Simulation summary

SrIn [R-3m], started as R-3m / DFT-PBEsol / θD from elastic constants 175.5 K
tetragonal V2MoNi [P4/mmm, No. 123] / DFT-PBEsol / θD from elastic constants 452.6 K